First-principles data

crystal; system; theory; remark; log10 of the association constant at 25 °C
[Ni(H₂O)₆]²⁺ + CH₄N₂O ⇌ [Ni(CH₄N₂O)(H₂O)₅]²⁺ + H₂O in water; ligand, in any protonation state: urea; PBE0-D3(BJ)/SMD//B3LYP-D4 with no outer waters; "the same calculation in ωB97M-V/SMD missed its lab check; the method's mean absolute error on like measurements is 8.8 log units"; 1.5